Simulation summary

| crystal | space group | method | remark | net magnetization [μ_B/atom] |
|---|---|---|---|---|
| Ba5CAs2 | P2_1 | r²SCAN | the magnetic order is undecided | 0.1 |